Computed values

compound	symmetry	case	theory	remark	result
L10 PtCd(110) surface	-	-	r2SCAN	-	vacuum work function 4.4 eV
RbMgAuS2	Cmme	-	HSE06	-	calculated lowest direct bandgap 3.08 eV; calculated fundamental gap including spin–orbit effects 2.88 eV
LaB3O6	C2/c	-	r²SCAN+U, at the ground state's structure	-	predicted Ce³⁺ 5d level position below the host CBM 0.89 eV
Cu2ZnTiSe4	Pmn21, No. 31	neutral copper vacancy defect, Cu-rich chemical potentials	r2SCAN	-	formation enthalpy 0.6 eV
Ca2NdNbO6(111) surface	Pc, No. 7	-	r2SCAN	-	E_surf 1.2 J m-2
Ni2PtGa(111) surface	P4/mmm, No. 123	-	r2SCAN	on (111), O next to Ga and Ni, H to Ni and Pt	r²SCAN co-adsorption energy of adjacent H2O fragments -0.21 eV
MgSnSb2	I-42d	-	the study of doping limits (r²SCAN+rVV10, against HSE06's band edges)	-	depth of the n-type pinning level below the bottom of the conduction band 0.02 eV; p-type pinning level E_pin − E_VBM 0.14 eV
ScMn2Al5	I4/mmm, No. 139	spin-unpolarized	r2SCAN	-	average volume per atom 15 Å³/atom
K2P3	Fddd, No. 70	-	HSE06	-	calculated bandgap 1.6 eV
half-Heusler YNiBi	F-43m	-	r²SCAN+rVV10	-	average volume per atom 22 Å³/atom
V2Fe3Pt3	Pmmm, No. 47	double counting: fixed, kelvin: 600	r²SCAN+DMFT at 600 K with a fixed double counting, paramagnetic	-	band gap of the paramagnetic state from DMFT 0.0 eV; largest long-lived local moment of the paramagnet along a single axis from dynamical mean-field theory 1.09 μB; maximum instantaneous local moment along a single axis (DMFT) 2.10 μB
α-SrSiO3	-	against: InP	G0W0@r²SCAN	-	calculated G₀W₀ gap 7.85 eV
BaGa2Se4	Fddd, No. 70	-	r²SCAN+rVV10	-	average volume per atom 29 Å³/atom
Ce2PI2	P-3m1, No. 164	-	r²SCAN+D4	-	D_calc 5.41 g/cm3; decomposition energy (negative if stable) -61 meV atom⁻¹; DOS(E_F) 0.46 per eV per atom
PdGe2	I4/mcm, No. 140	-	r2SCAN	-	average volume per atom 17 Å³/atom
VFe3Al2(01-11) surface	P-3m1, No. 164	-	r2SCAN	-	E_surf 2.3 J m-2
Ra5Si2N6	P212121, No. 19	-	r2SCAN	-	E_f -0.9 eV atom⁻¹
La2MgO2Se2	P-4m2	As on Se's site	the study of a defect (r²SCAN, against HSE06's band edges)	-	formation energy of the defect with the Fermi level at mid-gap, under growth conditions that favour it 0.87 eV
BaIrAs2(001) surface	Cmcm, No. 63	-	r²SCAN+rVV10	-	vacuum work function 3.4 eV
CdBeSe2	I-42d	-	NEVPT2	-	Co(II) ⁴T1(F) d–d band energy 0.715 eV; energy of the ⁴T_1(⁴P) absorption band of Co²⁺ 2.30 eV
SrZnO2	Pnma, No. 62	interstitial carbon atom	r2SCAN	-	E_b of one added C atom -4.06 eV; effective volume of one added carbon atom 11.9 Å3; net spin moment change of the simulation cell after inserting one carbon atom 2 μB
Ni3Rh2	Immm, No. 71	-	OFR2	-	average volume per atom 12 Å³/atom
InGa3As4	I-42m, No. 121	-	r2SCAN	-	E_f -0.4 eV atom⁻¹
hexagonal ScRuSi(10-10) surface	-	-	r2SCAN	-	vacuum work function 3.9 eV
Y4MgS2	Cmcm, No. 63	-	r²SCAN+rVV10	-	average volume per atom 25 Å³/atom
Si2ON2	Cmc21, No. 36	-	r2SCAN	-	total magnetic moment per atom 0.0 μB per atom
WAlSi(2-1-12) surface	P3212, No. 153	-	LDA	-	vacuum work function 4.8 eV
NiRh3B3	R-3	-	r2SCAN	-	incompressibility 244 GPa
Ga8Sb7As	F-43m	-	r²SCAN+rVV10	-	shear modulus 36 GPa; Young's modulus (Y) 88 GPa
Sn3SbSe6	P21/m, No. 11	neutral selenium vacancy defect, Se-rich chemical potentials	r²SCAN+rVV10	-	formation enthalpy 0.8 eV
LaSnO	P4/nmm, No. 129	spin-unpolarized	r2SCAN	-	E_f -2.4 eV atom⁻¹
CdSnBiAs(10-14) surface	R3m, No. 160	-	RPBE	-	E_surf 0.1 J m-2